Computed values

Crystal & Symmetry & Method & Result \\
\hline
tetragonal palladium indium arsenide (Pd$_{8}$In$_{2}$As) & P4/mmm & r2SCAN & Pd 4d projected DOS at the Fermi level (states/eV per Pd atom) 0.17; In 5s projected DOS at the Fermi level (states/eV per In atom) 0.13; In 5p projected DOS at the Fermi level (states/eV per In atom) 0.14; As 4s projected DOS at the Fermi level (states/eV per As atom) 0.021; As 4p projected DOS at the Fermi level (states/eV per As atom) 0.28 \\
Y2Mg3Ni2 & C2/m & r2SCAN & Y 4d projected DOS at the Fermi level (states/eV per Y atom) 0.94; Ni 3d projected DOS at the Fermi level (states/eV per Ni atom) 0.42 \\